{"formula": "diamond cubic Si", "sg": "Fd-3m", "case": "Bi on Si's site next to S on Si's site, charge 0, spin 1/2, about Cs symmetry, nucleus: Bi with 3 Si at 2.62 Å, part of the defect, 3.82 Å from the atom with the most spin", "xc": "PBEsol on HSE06 geometries", "remark": "probably depends on the cell's size; rough, as it's sensitive to the k-mesh; the isotropic part lacks core polarization", "Fermi contact hyperfine coupling of ²⁰⁹Bi [MHz]": 456, "anisotropic ²⁰⁹Bi hyperfine constant b (A∥ = a + 2b) [MHz]": 0.59}